First-principles data

1. Si(111), with one H on each top Si atom, C atom (in C2H5O2; bonded to 3 H and C) of reacted acetic acid (turned into C2H5O2 (with H from the slab, on Si)), coverage 0.87 per nm²: r2SCAN ΔSCF on r2SCAN+rVV10 geometries (remark: not checked against measurements; other products may be lower) core-level C 1s binding-energy shift (relative to C bonded to 3 H and C in gaseous AcOH) -1.53 eV, initial-state part of the C 1s shift (relative to C bonded to 3 H and C in gaseous AcOH) -0.14 eV, final-state (screening) part of the C 1s shift (relative to C bonded to 3 H and C in gaseous AcOH) -1.39 eV
2. (101) surface of α-cristobalite SiO2 with Si-CH3 groups at a coverage of 4.9 nm⁻², C atom (in C4F6; bonded to 2 F and C, and to C of the surface) of reacted hexafluorobutadiene (turned into C5H3F6 (with CH3 from the slab, on Si)), coverage 0.61 per nm²: r2SCAN ΔSCF on r2SCAN+rVV10 geometries (remark: not checked against measurements; other products may be lower) core-level C 1s binding-energy shift (relative to C bonded to 2 F and C in gaseous C4F6) -1.34 eV, initial-state part of the C 1s shift (relative to C bonded to 2 F and C in gaseous C4F6) -0.82 eV, final-state (screening) part of the C 1s shift (relative to C bonded to 2 F and C in gaseous C4F6) -0.52 eV
3. tungstenite (WS2) in P63/mmc, N_S–C_S center, 2H polytype, at the measured lattice, charge -1, atom: C with 1 N at 1.68 Å and 3 W at 2.03 Å, part of the defect: PBEsol ΔSCF on r2SCAN geometries (remark: such values missed their lab check) core-level C 1s binding-energy shift (relative to C on S's site at charge -2) 2.04 eV
4. Mo(110)-(2×1) with 0.5 ML of O in threefold hollow sites, C atom (bonded to 2 H, C and S) of intact adsorbed BuSH, coverage 0.89 per nm²: r2SCAN ΔSCF on r2SCAN+rVV10 geometries (remark: not checked against measurements; at best metastable, as a reacted form is lower) core-level C 1s binding-energy shift (relative to C bonded to 2 H, C and S in gaseous BuSH, after adding the adsorbate-free surface's work function) -0.91 eV, initial-state part of the C 1s shift (relative to C bonded to 2 H, C and S in gaseous BuSH, after adding the adsorbate-free surface's work function) 1.40 eV, final-state (screening) part of the C 1s shift (relative to C bonded to 2 H, C and S in gaseous BuSH, after adding the adsorbate-free surface's work function) -2.31 eV
5. OH-terminated m-HfO2(-111) (terminal OH: 2.3 nm⁻², bridging OH: 2.3 nm⁻²), C atom (bonded to 3 H and C; one of 3 alike) of intact adsorbed (2,4-dimethylpentadienyl)(ethylcyclopentadienyl)ruthenium, coverage 0.76 per nm²: r2SCAN ΔSCF on r2SCAN+rVV10 geometries (remark: not checked against measurements) core-level C 1s binding-energy shift (relative to C bonded to 3 H and C in gaseous Ru(EtCp)(dmpd), 1.51 Å from its heavy neighbour) -0.27 eV, initial-state part of the C 1s shift (relative to C bonded to 3 H and C in gaseous Ru(EtCp)(dmpd), 1.51 Å from its heavy neighbour) 0.64 eV, final-state (screening) part of the C 1s shift (relative to C bonded to 3 H and C in gaseous Ru(EtCp)(dmpd), 1.51 Å from its heavy neighbour) -0.91 eV
6. bare α-Al2O3(0001), C atom (bonded to 3 H and C) of intact adsorbed EtCOOH, coverage 0.73 per nm²: PBEsol ΔSCF on r2SCAN+rVV10 geometries (remark: not checked against measurements; at best metastable, as a reacted form is lower) core-level C 1s binding-energy shift (relative to C bonded to 3 H and C in gaseous EtCOOH) -0.17 eV
7. uncovered (111) face of CoSi2 with a terminal silicon–cobalt–silicon trilayer, C atom (in C6H18N3Sn; bonded to 3 H and N; one of 6 alike) of reacted Sn(NMe2)4 (split into C6H18N3Sn (on Co and Si) and C2H6N (on Si)), coverage 0.91 per nm²: r2SCAN ΔSCF on r2SCAN+rVV10 geometries (remark: not checked against measurements; other products may be lower) core-level C 1s binding-energy shift (relative to C bonded to 3 H and N in gaseous Sn(NMe2)4, after adding the adsorbate-free surface's work function) -0.11 eV, initial-state part of the C 1s shift (relative to C bonded to 3 H and N in gaseous Sn(NMe2)4, after adding the adsorbate-free surface's work function) 1.97 eV, final-state (screening) part of the C 1s shift (relative to C bonded to 3 H and N in gaseous Sn(NMe2)4, after adding the adsorbate-free surface's work function) -2.08 eV
8. clean a-InGaZnO4 slab, C atom (bonded to 3 H and C; 0.9 Å above the adsorbate-free surface's top heavy atom) of intact adsorbed Si(OEt)4, coverage 0.86 per nm²: PBEsol ΔSCF on r2SCAN+rVV10 geometries (remark: not checked against measurements; one small patch, and a learned potential made the glass; at best metastable, as a reacted form is lower) core-level C 1s binding-energy shift (relative to C bonded to 3 H and C in gaseous Si(OEt)4) 0.18 eV